Simulation summary

Task: estimate the phonons alone in r²SCAN, at 300 K result for SrCaPd2H4 (space group P4/mmm).
Answer: r2SCAN electron mean free path at 300 K 14.5 nm